* cubic spinel In$_{2}$CdO$_{4}$, (111) in-plane biaxial strain of +1.2%: HSE06 computed band gap 2.45 eV
* orthorhombic MgCd$_{2}$Se$_{2}$Te (Immm): HSE06 computed band gap 0.00 eV